Simulation summary

- sodium lithium nickel oxide (Na₂LiNi₃O₆) in #2: DFT-PBEsol mean density of states in a window of roughly ±0.4 eV centred on EF 0.347 states/eV per atom, near-EF spin polarization 71.91 %, max. atomic spin moment ms 0.736 μ_B
- lead hafnium niobium oxide (Pb₃HfNb₂O₉) in #65, (100) in-plane biaxial strain of +2%: LDA (VWN) mean density of states in a window of roughly ±0.4 eV centred on EF 0.310 states/eV per atom